First-principles data

r2SCAN+D3(BJ) predicts that C7H4Cl2O in P21 has a shortest center-to-vertex distance in the Cl coordination polyhedron of 1.722 angstrom and a d_max from Cl to its first coordination shell of 1.723 angstrom.